DFT results

We ran r2SCAN+rVV10 on Sn₃KSbTe₅ (#166) and found that its mean atomic volume is 33.3 A^3/atom.